Simulation summary

Pt2CoAl3 in P4/mmm, No. 123, uniaxially strained by -0.75% along [110] by PET-OMAD-S (machine-learned potential) → E_strain 0.429 meV per atom, σ (uniaxial, tension positive) -1.324 GPa
Sc6Co3NiZn2 in I4mm by r2SCAN (remark: doubtful) → transverse elastic wave velocity in the polycrystal 3.202 km/s, Debye characteristic temperature from elastic data 414.9 K
TiRuIrAl in F-43m by HSE06 → theoretical E_g^dir 1.027 eV
La3In2Si in P-3m1, No. 164 by PBEsol → ab-plane ρ × λ 29.18 10⁻¹⁶ Ω m², ρλ product along [001] 25.57 10⁻¹⁶ Ω m², Hill-averaged Poisson ratio 0.346, isotropic aggregate V_P 3.531 km/s, transverse elastic wave velocity in the polycrystal 1.712 km/s, Debye characteristic temperature from elastic data 189.7 K
NbFeP in F-43m, No. 216, using the NbFeAs cell parameters by r2SCAN → magnetic moment per atom 0.00 μB/atom
Co4Al3Sn in P4/mmm by r2SCAN → C33 282.1 GPa, C44 90.52 GPa, Hill-averaged Poisson ratio 0.278, isotropic aggregate V_P 6.541 km/s, transverse elastic wave velocity in the polycrystal 3.626 km/s, Debye characteristic temperature from elastic data 523.0 K
BeZn4SeTe4 in R3m, No. 160 by PET-OMAD-S+D3(BJ) (machine-learned potential) → C44 22.56 GPa, Hill-averaged Poisson ratio 0.307, isotropic aggregate V_P 4.007 km/s, transverse elastic wave velocity in the polycrystal 2.116 km/s, Debye characteristic temperature from elastic data 241.5 K
Al3PSb2 in P3m1, No. 156 by PET-OMAD-S (machine-learned potential) → volume per atom 26.0 Å³/atom
Sr2YScPt4Zn2 in C222, No. 21 by r2SCAN+SOC → volume per atom 22.0 Å³/atom
Cr4Ru in I4/m, No. 87, under biaxial strain of +1% in the (001) plane by HSE06 → theoretical electronic band gap 0.00 eV
ordered GaAs0.25P0.25Sb0.5 in I-4, No. 82, +1.5% [100] uniaxial strain, lateral dimensions fixed by HSE06 → theoretical electronic band gap 1.09 eV
In4Sn4BiSb3 in P-43m, No. 215 by PBEsol → volume per atom 31.6 Å³/atom
Cu6ZnGe in P-6m2, No. 187 by r2SCAN → 300 K lattice-scattering resistivity in the basal plane 8.383 μΩ cm, ρ_c (phonon-limited, 300 K) 5.385 μΩ cm, electron-phonon coupling constant λ 0.299, electron mean free path at room temperature 13.89 nm
MgFe2O3 in C2/m by HSE06 (remark: not the ground state; doubtful) → volume per atom 9.8 Å³/atom
ordered Cs1.5Rb0.5SbF5 in Amm2, No. 38 by PBEsol → max. Γ phonon freq. (computed cell) 515.5 cm^-1, energy of mixing ΔE_mix (reference states: Rb2SbF5 and Cs2SbF5, both in space group Cmcm) 0.787 meV per atom
CaMgAgAlS4 in I-4, No. 82 by r2SCAN → ε_s 7.1